Calculated properties

Calculations on a C atom (in C8H20HfN2; bonded to 2 H, N and C; C-N 1.45 Å, C-C 1.53 Å) of the adsorbed product of the step O-Hf(NEt2)3* + H → O-Hf(NEt2)2* + HNEt2 (earlier: Hf(NEt2)4 binds at O-H and loses NEt2 as HNEt2) on α-cristobalite SiO2(101) with 4.9 single silanols per nm² (coverage 0.61 per nm²) with HSE06 ΔSCF on r²SCAN+rVV10 geometries (remark: not checked against measurements; the product may have lower forms) yield a core-level C 1s binding-energy shift (relative to C bonded to 2 H, N and C in gaseous Hf(NEt2)4, a mean over 8 such atoms) of 0.33 eV.